[r2SCAN] monoclinic lanthanum tetraphosphate [C2/c]: bulk modulus = 56 GPa
[r2SCAN] orthorhombic CuRh2Ti [Pmmn]: permittivity at 633 nm (ε1) = 11, permittivity at 633 nm (ε2) = 23
[r2SCAN] tetragonal CuPtRhNb [I-4m2]: unscreened plasma energy of free electrons = 5.19 eV, least unscreened plasma energy over polarisations = 4.64 eV, lowest plasmon = 13.14 eV, sunlight absorbed by an opaque piece = 43 %, daylight through a 10 nm film = 16 %, width of hyperbolic range = 0.00 eV
[r2SCAN] Rh4Ir5 [Immm]: mean Bader charge (Rh) = 0.06 e, mean Bader charge (Ir) = -0.05 e
[r2SCAN] Ba2Ga3Si [Fmmm]: wavelength (dip in reflectance) = 510 nm, reflectance (dip in reflectance) = 38 %
[r2SCAN] orthorhombic EuBaNaSi3O9 [P2_12_12_1]: mean Bader basin volume (Na) = 8.7 Å³, mean Bader basin volume (Ba) = 24.2 Å³, mean Bader basin volume (Eu) = 15.3 Å³, mean Bader basin volume (Si) = 2.8 Å³, mean Bader basin volume (O) = 16.3 Å³
[r2SCAN] rhombohedral IrLaP2 [R-3m]: field gradient Vzz (La) = 5.75 ×10²¹ V/m², field gradient's asymmetry (La) = 0.00, quadrupole coupling size (La) = 28.6 MHz, highest NQR line (La) = 6.14 MHz, field gradient Vzz (P) = -1.00 ×10²¹ V/m², field gradient's asymmetry (P) = 0.00
[r2SCAN] tetragonal OsNaF8 [P4/nmm]: nearest neighbours (Os–F) = 1.89 Å, nearest neighbours (Na–F) = 2.71 Å